First-principles data

At the GGA-PBEsol level, MgSc2Se4 [P-42m] shows a formation energy of -1.31 eV per atom. At the GGA-PBEsol level, Ti5Fe [C2/m] shows a formation energy of -0.12 eV per atom. At the mBEEF level, In3CuSb3 [Fmm2, no. 42] (remark: doubtful: it includes the strain energy of another functional's geometry) shows a formation energy of 0.16 eV per atom. According to r²SCAN, Cs2GeClBr5 [I4mm, no. 107] has a formation energy of -1.46 eV per atom. According to GGA-PBEsol, ZrTi4C2Se [P-6m2, no. 187] has a formation energy of -0.82 eV per atom. According to PBEsol+D3(BJ), Ga2BiAg3Se6 [I-4, no. 82] (remark: doubtful: it includes the strain energy of another functional's geometry) has a formation energy of -0.14 eV per atom. At the PET-OMAD-S (machine-learned potential) level, CSn4 [I4_1/amd, no. 141] shows a formation energy of 0.58 eV per atom. At the r²SCAN level, WNb3Se6 [R3, no. 146] shows a formation energy of -0.64 eV per atom. According to DFT-LDA, ZnCaSSe [P6_3mc, no. 186] (remark: doubtful: it includes the strain energy of another functional's geometry) has a formation energy of -1.24 eV per atom. According to PET-MAD-S 1.6 (machine-learned potential), NbSiC2 [Pmc2_1, no. 26] has a formation energy of -0.05 eV per atom. According to r²SCAN, Zr4C [Pm-3m, no. 221] has a formation energy of -0.32 eV per atom. According to MACE-MPA-0 (machine-learned potential), CuCoLa2Mg [P4/mmm, no. 123] has a formation energy of 0.04 eV per atom.